Computed values

Task: estimate the PET-OMAD-S (machine-learned potential) result for Mg4As2O9 (space group P-3c1) (biaxially strained by -3.6% in the (0001) plane, cell otherwise fixed).
Answer: E_strain 35.84 meV per atom and average in-plane stress (σxx + σyy)/2 (tensile > 0) -17.23 GPa

Task: estimate the PET-MAD-S 1.6+D3(BJ) (machine-learned potential) result for GeSiO4 (space group P21/c) (+2.25% uniaxial strain along [001]).
Answer: E_strain 4.659 meV per atom and uniaxial stress (+ tensile, − compressive) 7.801 GPa

Q: What does PET-OMat-S (machine-learned potential) give for W3Ru (space group P2/m) (+1.2% shear strain between [010] and [100])?
A: The E_strain is 0.772 meV per atom and the τ is 1.304 GPa.

Task: estimate the PET-OMat-S+D3(BJ) (machine-learned potential) result for MoSSe (space group P3m1) (+1% biaxial strain in the (0001) plane, other dimensions held).
Answer: E_strain 2.795 meV per atom and average in-plane stress (σxx + σyy)/2 (tensile > 0) 2.364 GPa

Q: What does PBEsol give for Ru2RhCo (space group Pmm2) (ε_biax = +3% in the (001) plane) (remark: doubtful)?
A: The E_strain is 39.48 meV per atom.

Task: estimate the MACE-MPA-0 (machine-learned potential) result for CrB-type YSi (ε_biax = -2.4% in the (100) plane).
Answer: E_strain 12.98 meV per atom and average in-plane stress (σxx + σyy)/2 (tensile > 0) -4.189 GPa

Q: What does PET-MAD-S 1.6 (machine-learned potential) give for Fe2S3 (space group R-3c) ([0001] axis strained by +3%, remaining dimensions unchanged)?
A: The E_strain is 5.331 meV per atom and the uniaxial stress (+ tensile, − compressive) is 4.173 GPa.

Task: estimate the LDA result for SnGeS2Se2 (space group Pm) (+1.6% uniaxial strain parallel to [001]).
Answer: E_strain 1.995 meV per atom and uniaxial stress (+ tensile, − compressive) 1.843 GPa